When NaLaCo2O5 (P21/m) (ion: Na, by: vacancy, directions: 1) is calculated with r2SCAN+U (on a learned potential's structures, which DFT didn't relax again where its forces were small, with any size correction from that potential's own relaxations), the migration energy for vacancy-mediated Na diffusion along the most favorable pathway is 0.76 eV.
We ran r2SCAN (on a learned potential's structures, which DFT didn't relax again where its forces were small, with any size correction from that potential's own relaxations) on Na5WSbSe2S6 (No. 82) (ion: Na, by: vacancy, directions: 1) and found that its migration energy for vacancy-mediated Na diffusion along the most favorable pathway is 0.17 eV.